DFT results

Al(CH3)3Br* → Al(CH3)2Br* + CH3* on D0₂₃ ZrAl3(110) (Al-terminated); RPBE//rev-vdW-DF2 (remark: further bonds break past the saddle); Ea from the adsorbed reactant: 0.35 eV
non-crystalline Ga-Zn oxide of metal composition Ga:Zn = 1:1, 12 O atoms (those within 4 Å of the defect) at an O vacancy (charge +2; the missing O was bonded to 4 Zn; nearest metals Zn at 1.8 Å, Zn at 2.1 Å, Zn at 2.4 Å, Zn at 2.5 Å and Ga at 3.0 Å); r²SCAN (remark: not checked against measurements; a learned potential made the glass; without the cell's charged background, about 0.2 eV higher per unit of positive charge); average initial-state O 1s core-level binding energy shift relative to the same atoms in the defect-free structure: 0.08 eV
(-111)-oriented monoclinic HfO2 after surface hydroxylation (2.3 × 10¹⁴ terminal and 2.3 × 10¹⁴ bridging OH groups/cm²), Co atom (in C2CoNO3; bonded to N and 2 C, and to O of the surface) of the adsorbed product of the step Co(CO)3(NO) → Co(CO)2(NO)* + CO, areal coverage of 0.76 per square nanometer; HSE06 ΔSCF on r2SCAN+rVV10 geometries (remark: not checked against measurements; the product may have lower forms; less sure, as electrons probably drifted into a level that the hole pulls down; less sure for a transition metal in a compound); Co 2p3/2 BE relative to that of Co coordinated to N and 3 C in Co(CO)3(NO) vapor: -1.86 eV
β-Si3N4(0001) with 6.0 NH2 and 6.0 NH per nm², after 6.0 exchanges per nm² of NH2 for Cl, one impact of a neutral 50 eV Ar atom, incident along the normal, on a line that passes 0.08 Å from H 0.7 Å above the top and 0.49 Å from N 0.1 Å below the top, slab at 0 K, at the moment of the greatest force on the projectile; r2SCAN molecular dynamics (remark: one trajectory, not a mean); F_net on the projectile: 25.3 eV/Å; distance r from the incident particle to the nearest N atom: 1.61 angstrom; height of the topmost host atom minus that of the projectile: -0.84 angstrom; E_kin,proj: 20.37 eV
atom of hydrogen bound to the silicon-terminated (111) face of NiSi2 already covered with 5.2 CH2CHCH2 units per square nanometer, 1.15 nm² surface supercell; RPBE//rev-vdW-DF2 (remark: the same calculation in rev-vdW-DF2 missed its lab check on clean surfaces; the surface itself rearranges; the layer has a lower arrangement that the search missed; the search may have missed a lower arrangement of the layer); formation energy E_f with respect to gaseous H2: -0.51 eV; adsorption energy relative to that on the clean surface (positive = destabilized): -0.29 eV
monoclinic ZrO2, complex formed by lanthanum substituting for zirconium and interstitial hydrogen, charge +1, spin 1/2, about C1 symmetry, nucleus: O with 2 Zr at 2.06 to 2.13 Å, 1 O at 2.10 Å and 1 La at 2.35 Å, with the most spin; HSE (remark: a lower, rearranged state exists); ¹⁷O principal hyperfine coupling constant (smallest in magnitude): 21.5 MHz; ¹⁷O principal hyperfine coupling constant (middle by magnitude): 22.8 MHz; largest-magnitude principal value of the ¹⁷O hyperfine tensor: -221 MHz; core contribution to the ¹⁷O Fermi contact term: 69.8 MHz
α-cristobalite SiO2(101) slab with single (Q3) silanols at a coverage of 4.9 nm⁻², surface O atom (bonded to Si, and to Zr of the adsorbate; 0.2 Å below the adsorbate-free surface's top heavy atom) beside the adsorbed product of the step O-Zr(C5H5)(NMe2)2* + O3 → O-Zr(NMe2)2(C5H5O3)* (earlier: ZrCp(NMe2)3 binds at O-H and loses NMe2 as HNMe2), areal coverage of 0.61 per square nanometer; HSE06 ΔSCF on r2SCAN+rVV10 geometries (remark: its lab check passed, but had no case like this; the product may have lower forms); O 1s binding energy (referenced to the vacuum level of the adsorbate-free surface, calibrated to one measured line): 536.34 eV; O 1s binding energy shift relative to the substrate peak: -1.61 eV
zircon-type ZrSiO4, yttrium substituting for zirconium, charge +1, spin 1, about C1 symmetry, nucleus: Si with 4 O at 1.60 to 1.66 Å, 3.54 Å from the atom with the most spin; DD-PBE0 on HSE06 geometries; spin-up minus spin-down electron count in the atom's Voronoi cell: -0.008 electrons
IM2 along the aqueous-phase pathway for Si–N bond breaking by the OH⁻ anion in the Si(NH2)3-NH2 cluster model of silicon nitride, 4 further explicit waters, etchant at 1 mol/L, associative path; at this point: adduct; ωB97M-V/SMD//B3LYP-D4; Wiberg bond index of the Si–N bond to the leaving group: 0.39; IAO partial charge of the central Si: 1.72 e; partial charge on the leaving nitrogen from intrinsic atomic orbital analysis: -0.78 e; Si-O Wiberg bond order (new bond): 0.58
tetragonal rutile SnO2, chlorine substituting for oxygen, charge +1, defect conc. 1E20 cm-3, w/o free-carrier scattering; HSE06 (partly with r2SCAN force constants) + T-matrix and Boltzmann transport (remark: the same calculation in r2SCAN missed its lab check on dopants that give free carriers; the defect's scattering is probably a little low; rough, as an atom is too loosely held to be harmonic); mean defect-induced phonon scattering rate at 1.5 THz: 1.2 ns⁻¹; mean defect-induced phonon scattering rate at 2 THz: 2.6 ns⁻¹; mean defect-induced phonon scattering rate at 3 THz: 45 ns⁻¹; mean defect-induced phonon scattering rate at 4 THz: 41 ns⁻¹; mean defect-induced phonon scattering rate at 6 THz: 56 ns⁻¹; mean defect-induced phonon scattering rate at 8 THz: 75 ns⁻¹
4H-SiC, complex formed by boron substituting for carbon and sulfur substituting for carbon, 4H polytype, charge 0, spin 1/2, on the hexagonal site of C and the quasi-cubic site of C, about C1 symmetry, nucleus: C with 4 Si at 1.84 to 1.90 Å, 1.84 Å from the atom with the most spin; HSE (remark: probably depends on the cell's size; rough, as it's sensitive to the k-mesh); smallest-magnitude principal value of the ¹³C hyperfine tensor: 27.9 MHz; principal ¹³C hyperfine coupling constant of intermediate magnitude: 28.3 MHz; ¹³C hyperfine tensor eigenvalue with the largest absolute value: 32.4 MHz; core spin-polarisation contribution to the ¹³C Fermi contact term: -0.06 MHz
cubic GaAs (F-43m), interstitial O atom at the Ga-type core of a perfect 60-degree dislocation, Burgers vector 1/2⟨110⟩, line along ⟨110⟩, glide plane (111), core structure: glide set, with a 5/7 ring and a single period, one defect per 16.0 Å of line; r²SCAN; nearest-neighbour distance of O in the bulk, charge state 0: 1.75 angstrom; Löwdin atomic charge on O in the bulk (q = 0): -0.73 e; relaxation volume in the bulk, charge state 0: 13.2 Å³
reaction H2* → 2 H* on Si-terminated CoSi2(111) precovered with 10.8 H per nm², 1.12 nm² surface supercell; optB88-vdW//rev-vdW-DF2 (remark: the same calculation in rev-vdW-DF2 missed its lab check on clean surfaces' barriers; the clean surface's value is doubtful; it binds differently on the clean surface); ΔEa,app (covered − clean), with gas-phase reference states: 0.40 eV
non-crystalline In-Zn oxide of metal composition In:Zn = 1:1, In atom (bonded to 6 O; 3.95 Å from the defect) at interstitial H (charge -1; as a hydroxyl; nearest metals In at 2.6 Å, Zn at 2.6 Å, In at 2.6 Å, In at 2.9 Å and Zn at 2.9 Å); r²SCAN (remark: not checked against measurements; a learned potential made the glass; metals trap two of the electrons, and in HSE06 such forms are almost never as stable as charge +1; includes a lasting rearrangement of the glass; without the cell's charged background, about 0.2 eV higher per unit of positive charge; with the core hole its sign may differ); initial-state In 1s core-level binding energy shift relative to the In average in the defect-free film: -0.16 eV; initial-state contribution to the In 1s binding energy shift, referenced to the same atom with no defect present: 0.16 eV
cubic Mo (Im-3m), vacancy-assisted yttrium migration, substitutional on the Mo site, paired with V_Mo; PBEsol on r2SCAN geometries (remark: the same calculation in r2SCAN missed its lab check on differences between solutes); diffusion activation energy at the equilibrium vacancy concentration: 4.01 eV; activation energy for diffusion with a frozen-in vacancy concentration: 1.03 eV
cubic AlP, bismuth substituting for aluminum; r2SCAN with HSE06 band edges; no-phonon line energy for hole trapping by the defect in charge state 0: 1.35 eV; reorganization energy for hole capture by the q = 0 defect: 0.22 eV; average phonon energy for hole capture in charge state 0: 39 meV; ΔEb (classical, nonradiative hole capture, q = 0): 1.50 eV; emission linewidth at room temperature for hole capture by the 0 charge state: 0.27 eV
SiH2Cl2* → SiH2Cl* + Cl* on Si-terminated IrSi(011) (b < a < c) with 7.6 Si nm⁻² preadsorbed, 1.57 nm² surface supercell; r2SCAN+rVV10//rev-vdW-DF2 (remark: the same calculation in rev-vdW-DF2 missed its lab check on clean surfaces' barriers; the surface itself rearranges); reverse activation energy relative to the separately adsorbed products: 1.63 eV
orthorhombic Sb2Se3 (Pnma), silicon substituting for selenium, substitutional on Wyckoff letter c (multiplicity 4), antimony coordination number 3, mean neighbour distance 2.87 Å; HSE; Si–Se nearest-neighbour bond length for charge +4: 2.26 angstrom; magnitude of the Si displacement from its lattice site for defect charge +4: 1.30 angstrom; Si–Se nearest-neighbour bond length for charge +2: 2.30 angstrom; magnitude of the Si displacement from its lattice site for defect charge +2: 0.65 angstrom; Si–Se nearest-neighbour bond length for charge 0: 2.43 angstrom; magnitude of the Si displacement from its lattice site for defect charge 0: 0.79 angstrom
intermediate of the gas-phase ligand exchange Cu(dmap)2 + SiH3N(CH3)2 → Cu(N(CH3)2)(dmap) + SiH3OCH(CH2N(CH3)2)(CH3), doublet, with both the old and the new bonds; dmap: 1-dimethylamino-2-propoxide; PW6B95-D3(BJ)//ωB97X-D3(BJ) (remark: not checked against measurements); enthalpy relative to the separated reactants at 298 K: -36.9 kJ mol⁻¹
bare W(110), C atom (in C6H6N; bonded to H and 2 C, and to W of the surface; C-C 1.46 to 1.47 Å, C-surface W 2.18 Å; one of 3 alike) of the adsorbed product of the step aniline → NHPh* + H* (aniline dissociates at a bond to H), coverage 0.88 per nm²; r2SCAN ΔSCF on r2SCAN+rVV10 geometries (remark: not checked against measurements; the product may have lower forms); core-level C 1s binding-energy shift (relative to C bonded to H and 2 C in gaseous aniline, C-C 1.39 to 1.40 Å, after adding the adsorbate-free surface's work function): -1.02 eV; initial-state part of the C 1s shift (relative to C bonded to H and 2 C in gaseous aniline, C-C 1.39 to 1.40 Å, after adding the adsorbate-free surface's work function): 1.73 eV; final-state (screening) part of the C 1s shift (relative to C bonded to H and 2 C in gaseous aniline, C-C 1.39 to 1.40 Å, after adding the adsorbate-free surface's work function): -2.75 eV
reaction Mo((CH3)3CN)2(CH3NCH2)(N(CH3)2)* → Mo((CH3)3CN)2(N(CH3)2)* + CH3NCH2* on Si-terminated Mo5Si3(110); harmonic transition-state theory on optB88-vdW//rev-vdW-DF2 (remark: the same calculation in rev-vdW-DF2 missed its lab check on barriers; the barrier may be too low, as DFT didn't follow the whole path); log10 k_fwd (s⁻¹) at 200 °C: 10.2; log10 k_fwd (s⁻¹) at 300 °C: 10.7; log10 k_fwd (s⁻¹) at 400 °C: 11.0; 300 °C reverse rate constant per site at unit coverages, log10(k/s⁻¹): -3.5
amorphous phase of In-Ga-Zn-O with 1:4:1 cation stoichiometry, H atom (neighbours Ga at 1.67 Å (which has 3 O), Ga at 2.16 Å (3 O); nearest O at 2.35 and 2.43 Å) at an O vacancy with one H 2.2 Å away (charge 0; as H on metal; the missing O was bonded to 3 Ga; the metals nearest to the vacant site are Ga at 1.6 Å, Ga at 1.7 Å, Ga at 2.4 Å, Ga at 3.7 Å and Ga at 3.7 Å); LAK on r2SCAN geometries (remark: a learned potential made the glass; this form is never the stable one in HSE06); local s spin magnetization inside the PAW sphere: 0.152 electrons
H_O in a-InNbO (In:Nb = 5:1), Fermi level at the conduction-band minimum, relative to ½O2 and ½H2; DD-PBE0 (remark: a learned potential made the glass; not checked against measurements; single trapped electrons weren't searched, and may be lower in hybrids); σ(E_f) over sites, q = +1: 0.22 eV
one C atom on free-standing graphene with a divacancy whose 4 rim atoms are replaced by N and O in turn; rev-vdW-DF2 on r2SCAN+rVV10 geometries (remark: barely checked against measurements; a lower state that displaces an atom of the sheet isn't counted); atomic binding energy at the strongest binding site (free-atom reference, exothermic positive): 3.21 eV; deepest-site energy with respect to the adsorbed atom on the undefected layer: -1.87 eV
a-HfO2-coated a-In3GaZn2O8, O atom (bonded to 1 H at 0.99 Å, 1 Zn at 2.13 Å, 1 Hf at 2.20 Å and 1 In at 2.37 Å; bonded to the added H; 0.6 Å into the amorphous In3GaZn2O8 from the interface) at an O vacancy with added H (charge +3; 1.1 Å into the amorphous In3GaZn2O8 from the interface) in a stack; HSE06 ΔSCF (remark: atoms' shifts narrowly missed their lab check; one small model of the interface; includes a wider rearrangement of the stack; atoms move off their sites; the passivant doesn't stay bonded at the defect); ΔBE (O 1s, same atom, with defect minus without): 1.84 eV
elementary step SiH4* → SiH3* + H* on the Si termination of tetragonal MoSi2(112) at 16.9 nm⁻² F precoverage, 1.24 nm² surface supercell; harmonic transition-state theory on RPBE//rev-vdW-DF2 (remark: the surface itself rearranges; the layer has a lower arrangement that the search missed; the layer rearranges into a higher form than its reference, and a lower one may exist; may include a further rebuilding of the surface; the reactant is unbound in this method, so this means little); log10 k_fwd (s⁻¹) at 200 °C: -14.0; log10 k_fwd (s⁻¹) at 300 °C: -9.7; log10 k_fwd (s⁻¹) at 400 °C: -6.7
Zn_Si substitutional defect at the (131) twin boundary in C54-type TiSi2, substituting on the most open Si site, one solute atom per 0.73 nm², with a the shortest axis and c the longest; r²SCAN (remark: not checked against measurements); impurity segregation energy with respect to a substitutional lattice site in bulk TiSi2 (negative if bound): -0.48 eV
TiAl (P4/mmm), L10 structure, in compression along [100], other stresses relaxed; r²SCAN (remark: run without spin, though a magnetic state lies lower at the highest stress); lowest elastic wave modulus when strained 12% in compression: 22.2 GPa
α-Al2O3, technetium substituting for aluminum, total spin moment of 3 μB in the +1 charge state and 2 μB in the 0 charge state; HSE (remark: such barriers missed their lab check, and real ones can be far lower); Marcus-theory energy barrier to electron capture, initial charge +1: 2.26 eV; Eb,p (classical, CC diagram, q = 0 before capture): 2.10 eV; Marcus activation energy for hole capture by the defect in charge state 0: 1.99 eV
Si(100)-(2×1), with one OH and one H on each dimer, and every OH on the same side of the row, intact adsorbed NMe3, coverage 0.85 per nm²; r2SCAN on r2SCAN+rVV10 geometries (remark: the surface is metastable, as it has a lower form); adsorbate-induced vacuum level shift relative to the adsorbate-free surface: -0.46 eV
interstitial fluorine in a stack of a-HfO2 and a-SiO2 between (001)-oriented TiN electrodes, enriched by 1.7 O atoms per nm², 11.1 Å from the electrode's outer plane at interface 1 (with the amorphous HfO2) and 1.1 Å from the boundary between the oxides, in the amorphous HfO2, 8.6×10¹³ per cm²; r²SCAN (remark: one site in one model; includes a wider rearrangement of the stack; only one void was searched; not checked against measurements); formation energy with the electron reservoir at the electrode Fermi level and F2 molecules as the atomic reservoir: -4.25 eV
CCHCHCHO/Pt(111); r2SCAN+rVV10//rev-vdW-DF2 (remark: the same calculation in rev-vdW-DF2 missed its lab check); formation energy E_f with respect to gaseous CH4, H2O and H2: 4.94 eV